DFT results

An In atom (bonded to 6 O; 3.35 Å from the defect) at an O vacancy (charge +2; the missing O was bonded to 1 In and 2 Ga; nearest metals Ga at 1.6 Å, Ga at 2.1 Å, In at 2.3 Å, In at 3.3 Å and Zn at 3.6 Å) in InGaZnO4 (amorphous, quench rate = 270 K/ps) was studied in LAK on r2SCAN geometries (remark: such values missed their lab check, which had only other elements; a learned potential made the glass; includes a lasting rearrangement of the glass), where its QCC C_Q for In-115 equals 176 MHz.